Simulation summary

Within HSE06 hybrid DFT, the (110) surface of TaPt in P4/mmm (17.8 Å film) (remark: doubtful: it includes the strain energy of another functional's geometry) is found to have a γ_surf of 2.83 J m⁻².
the (110) cubic SnHgCa2 surface in Fm-3m (8.0 Å film) was studied in SevenNet-l3i5+D3(BJ) (machine-learned potential), where its γ_surf equals 0.65 J m⁻².
Within HSE06 hybrid DFT, the (101) tetragonal Al3Nb5 surface in I4/mcm (11.3 Å film) (remark: doubtful: it includes the strain energy of another functional's geometry) is found to have a γ_surf of 2.35 J m⁻².
Within r2SCAN meta-GGA, the (11-20) rhombohedral FePtO2 surface in R-3m (5.6 Å film) is found to have a γ_surf of 1.26 J m⁻².
the (10-10) trigonal Al3RhRu2 surface in P-3m1 (7.3 Å film) was studied in WC (remark: doubtful: it includes the strain energy of another functional's geometry), where its γ_surf equals 3.01 J m⁻².
The (110) surface of LaNiAu2 in Cmcm (11.5 Å film) was studied in DFT (PBEsol), where its γ_surf equals 1.33 J m⁻².
the (100) orthorhombic SnLa2O5 surface in Pbam (9.8 Å film) was studied in optB86b-vdW (remark: doubtful: it includes the strain energy of another functional's geometry), where its γ_surf equals 1.03 J m⁻².
the (110) tetragonal La2O surface in P4/mmm (5.1 Å film) was studied in BEEF-vdW (remark: doubtful: it includes the strain energy of another functional's geometry), where its γ_surf equals 0.70 J m⁻².
the (11-20) trigonal HgCd2SSe2 surface in P3m1 (10.6 Å film) was studied in vdW-DF-cx (remark: doubtful: it includes the strain energy of another functional's geometry), where its γ_surf equals 0.39 J m⁻².
Within PET-OMat-S (machine-learned potential), the (0001) trigonal Ni2Co surface in P-3m1 (18.0 Å film) is found to have a γ_surf of 1.89 J m⁻².
Within TM, the (110) tetragonal AuPd2Hf surface in P4/mmm (4.8 Å film) (remark: doubtful: it includes the strain energy of another functional's geometry) is found to have a γ_surf of 1.66 J m⁻².
Within SevenNet-l3i5 (machine-learned potential), the (110) surface of Sn2OFBr in Cmme (5.1 Å film) is found to have a γ_surf of 0.09 J m⁻².
Within MACE-MPA-0 (machine-learned potential), the (100) orthorhombic Na3H2I surface in Immm (8.6 Å film) is found to have a γ_surf of 0.28 J m⁻².
Within r²SCAN+SOC, the (010) orthorhombic Ir2YB2 surface in Fddd (9.2 Å film) (remark: doubtful: it includes the strain energy of another functional's geometry) is found to have a γ_surf of 1.98 J m⁻².
Within r2SCAN meta-GGA, the (100) orthorhombic In3Sr2 surface in Fdd2 (8.5 Å film) is found to have a γ_surf of 0.65 J m⁻².
Within r2SCAN meta-GGA, the (001) surface of AuIn3 in Pmmn (18.1 Å film) is found to have a γ_surf of 0.45 J m⁻².